[LAK on r²SCAN geometries] amorphous InGaZnO4, Ga atom (bonded to 4 O; 3.47 Å from the defect) at an O vacancy (charge +2; the missing O was bonded to 1 In and 3 Zn; nearest metals Zn at 2.0 Å, Zn at 2.1 Å, In at 2.3 Å, Zn at 2.6 Å and In at 3.2 Å) (remark: such values missed their lab check; a learned potential made the glass): quadrupole coupling C_Q of ⁷¹Ga = 13.8 MHz
[HSE06 on r²SCAN geometries] Sn-doped 3C-SiC (F-43m) with 3.7% of the Si sites substituted (1.8×10²¹ cm⁻³), periodic array of neutral dopants, at the undoped r2SCAN lattice, no spin-orbit coupling (remark: not checked against measurements): shift on doping of the lowest level into which the valence band edge splits = -0.550 eV, spectral weight of the lowest level into which the valence band edge splits = 9 %, shift on doping of the second-lowest level into which the valence band edge splits = 0.057 eV, spectral weight of the second-lowest level into which the valence band edge splits = 88 %